Simulation summary

Q: What does optB88-vdW//r2SCAN+rVV10 give for MoO2Br2 adsorbed on a full inhibitor layer of acetylacetone (enol) (bound by Hacac → C5H7O2* + ½ H2; 3.4 per nm²) on clean (100) surface of TiN (1.78 nm² surface unit cell) (remark: not checked against measurements; its electronic state is in doubt; the adsorbed precursor is ionized, so this holds only at about one per cell)?
A: The adsorption energy for molecular (undissociated) adsorption, negative if favourable is -1.11 eV.

Task: estimate the optB88-vdW//r2SCAN+rVV10 result for tetrakis(dimethylamido)molybdenum adsorbed on a full inhibitor layer of aniline (bound by aniline + OH* → C6H6N* + H2O; 4.5 per nm²), less one molecule per cell, on amorphous Al2O3 surface with an OH density of 7.2 nm⁻² (1.11 nm² surface unit cell) (remark: not checked against measurements; one patch of a glass that a learned potential made; the slab has a lower form).
Answer: adsorption energy for molecular (undissociated) adsorption, negative if favourable -0.93 eV

Q: What does RPBE//r2SCAN+rVV10 give for acetic acid adsorbed on clean Cu(111) (0.88 nm² surface unit cell) (remark: not checked against measurements)?
A: The adsorption energy for molecular (undissociated) adsorption, negative if favourable is 0.13 eV.

Task: estimate the rev-vdW-DF2//r2SCAN+rVV10 result for methoxo(methyl)bis(methylcyclopentadienyl)hafnium adsorbed on a full inhibitor layer of acetic acid (bound by AcOH + OH* → C2H3O2* + H2O; 6.7 per nm²) on amorphous HfO2 surface with an OH density of 6.7 nm⁻² (1.19 nm² surface unit cell) (remark: not checked against measurements; one patch of a glass that a learned potential made).
Answer: adsorption energy for molecular (undissociated) adsorption, negative if favourable -0.78 eV

Q: What does optB88-vdW//r2SCAN+rVV10 give for tricarbonyl(trimethylenemethane)ruthenium adsorbed on a full inhibitor layer of trimethoxy(propyl)silane (bound by Si(nPr)(OMe)3 → SiC6H15O3* + ½ H2; 1.9 per nm²) on clean Ru(0001) (1.57 nm² surface unit cell) (remark: not checked against measurements)?
A: The adsorption energy for molecular (undissociated) adsorption, negative if favourable is -0.65 eV.

Task: estimate the ωB97M-V//r2SCAN+rVV10 result for acetic acid adsorbed on OH- and NH-terminated β-Si3N4(0001) (6.0 OH/nm², 6.0 NH/nm²) (1.50 nm² surface unit cell) (remark: not checked against measurements; the slab has a lower form).
Answer: adsorption energy for molecular (undissociated) adsorption, negative if favourable -0.81 eV

Q: What does rev-vdW-DF2//r2SCAN+rVV10 give for bis(ethylcyclopentadienyl)ruthenium adsorbed on a full inhibitor layer of acetic acid (bound by AcOH → C2H3O2* + ½ H2; 7.4 per nm²), less one molecule per cell, on clean W(110) (1.48 nm² surface unit cell) (remark: not checked against measurements)?
A: The adsorption energy for molecular (undissociated) adsorption, negative if favourable is -0.36 eV.

Task: estimate the r2SCAN+rVV10 result for H2 adsorbed on a full inhibitor layer of acetic acid (bound by AcOH + OH* → C2H3O2* + H2O; 0.7 per nm²) on methyl-terminated amorphous SiO2 with residual OH (2.8 Si-CH3 and 1.4 OH per nm²), a model of SiOCH (1.45 nm² surface unit cell) (remark: this method missed its lab check on layers' densities and losses; one patch of a glass that a learned potential made; the slab may have a lower form).
Answer: adsorption energy for molecular (undissociated) adsorption, negative if favourable -0.07 eV

Task: estimate the rev-vdW-DF2//r2SCAN+rVV10 result for MoCl5 adsorbed on a full inhibitor layer of diethyl sulfide (bound by Et2S → C2H5S* + C2H5*; 2.6 per nm²), less one molecule per cell, on clean Mo(110) (1.54 nm² surface unit cell) (remark: not checked against measurements; the reference layer relaxed to a lower form).
Answer: adsorption energy for molecular (undissociated) adsorption, negative if favourable -6.08 eV